Calculated properties

NbMnRhAl (space group F-43m) / DFT (r2SCAN) / D$_{calc}$: 8.266 g/cm^3 / mean nearest-neighbour distance: 2.627 angstrom / cell length a: 6.066 angstrom / average Rh-site bond length (8 nearest neighbors): 2.627 angstrom
CoB (space group No. 141) / DFT (r2SCAN) / mean density of states in a window of roughly ±0.2 eV centred on E$_{F}$: 0.628 states/eV per atom / Hill shear modulus: 156.1 GPa / Hill-averaged Young's modulus: 402.2 GPa / elastic modulus C$_{11}$: 453.1 GPa / elastic modulus C$_{12}$: 234.6 GPa / elastic modulus C$_{13}$: 224.8 GPa
K2ZrPoO6 (space group P4/mmm), P4/mmm order with 33% unlike pairs / RPA@r2SCAN / energy difference ΔE with respect to the Fm$\bar{3}$m ordered configuration: 91.84 meV per atom
InBi$_{4}$Se$_{7}$ (space group No. 164) / rVV10 / K$_{0}$: 38 GPa